We ran DFT-PBEsol on InSbSe2 in R-3m (remark: without LO-TO splitting) and found that its highest optical phonon frequency at Γ is 143 cm⁻¹.
When ReFeCoGe in F-43m is calculated with MACE-MPA-0 (machine-learned potential) (remark: without LO-TO splitting), the highest optical phonon frequency at Γ is 180 cm⁻¹.
When tetragonal UIrGa5 in P4/mmm is calculated with SevenNet-0 (machine-learned potential) (remark: without LO-TO splitting), the highest optical phonon frequency at Γ is 216 cm⁻¹.
When rhombohedral Zr2NiGa3 in R-3m is calculated with PET-OMat-S (machine-learned potential) (remark: without LO-TO splitting), the highest optical phonon frequency at Γ is 283 cm⁻¹.
When trigonal SrGeV2O8 in P-3 is calculated with PET-MAD-S 1.6+D3(BJ) (machine-learned potential) (remark: without LO-TO splitting), the highest optical phonon frequency at Γ is 974 cm⁻¹.
We ran PET-MAD-S 1.6 (machine-learned potential) on trigonal CdTiSO6 in P-31c (remark: without LO-TO splitting) and found that its highest optical phonon frequency at Γ is 854 cm⁻¹.
We ran PET-MAD-S 1.6 (machine-learned potential) on orthorhombic SrCaSnP2 in Cmc2_1 (remark: without LO-TO splitting) and found that its highest optical phonon frequency at Γ is 281 cm⁻¹.
We ran PET-OMat-S (machine-learned potential) on trigonal SnCd3STe3 in P3m1 (remark: without LO-TO splitting) and found that its highest optical phonon frequency at Γ is 221 cm⁻¹.
When LaCdIn5 in P4/mmm is calculated with SevenNet-0 (machine-learned potential) (remark: without LO-TO splitting), the highest optical phonon frequency at Γ is 121 cm⁻¹.
When orthorhombic Hf2PdC in Cmcm is calculated with SevenNet-l3i5 (machine-learned potential) (remark: without LO-TO splitting), the highest optical phonon frequency at Γ is 515 cm⁻¹.
When rhombohedral Cs3K2AuBi2 in R-3m is calculated with PET-OMat-S (machine-learned potential) (remark: without LO-TO splitting), the highest optical phonon frequency at Γ is 123 cm⁻¹.
We ran PET-OMat-S (machine-learned potential) on monoclinic Co2BiAsS2 in P2_1 (remark: without LO-TO splitting) and found that its highest optical phonon frequency at Γ is 351 cm⁻¹.
We ran SevenNet-l3i5 (machine-learned potential) on rhombohedral SrMgS2O8 in R-3 (remark: without LO-TO splitting) and found that its highest optical phonon frequency at Γ is 1106 cm⁻¹.
When MoCu8 in I4/mmm is calculated with GFN1-xTB (tight binding) (remark: without LO-TO splitting), the highest optical phonon frequency at Γ is 133 cm⁻¹.
We ran DFT-PBEsol on monoclinic CsPbH in P2_1/m (remark: without LO-TO splitting) and found that its highest optical phonon frequency at Γ is 1344 cm⁻¹.
When rhombohedral Pb5S3SeTe in R3m is calculated with SevenNet-l3i5 (machine-learned potential) (remark: without LO-TO splitting), the highest optical phonon frequency at Γ is 216 cm⁻¹.